Calculations on TiZrC$_{2}$ (P4/mmm, tetragonal) with PBE yield a volume of 12 Å³ per atom.
Calculations on Fe$_{5}$Mn$_{2}$ (R-3m, rhombohedral) (+4.5% [0001] uniaxial strain) with PBE (remark: doubtful) yield a volume of 11 Å³ per atom.
With PBE, we obtain for HgGeSe$_{2}$ (Pmn2$_{1}$, orthorhombic) (+2.4% equibiaxial strain in (001)) (remark: doubtful: it relaxed to a cell whose proportions differ from the given one's by over 8%) a volume of 27 Å³ per atom.
With Tersoff (force field), we obtain for SiGe$_{3}$ (P3m1, trigonal) (+1.5% equibiaxial strain in (0001)) a volume of 22 Å³ per atom.
With PBEsol, we obtain for Ga$_{2}$YLaO$_{6}$ (P4/mmm, tetragonal) (P = 9 GPa) a volume of 11 Å³ per atom.
Calculations on Hg4S2SeTe (P3m1) (P3m1 order with 30% unlike pairs) with MACE-MPA-0 (machine-learned potential) yield a volume of 31 Å³ per atom.
With PBE, we obtain for delta-Ni2Al3 (P-3m1) a volume of 14 Å³ per atom.
With PBE, we obtain for Zr$_{4}$CN$_{3}$ (Pm-3m, cubic) (+2.4% equibiaxial strain in (001)) a volume of 13 Å³ per atom.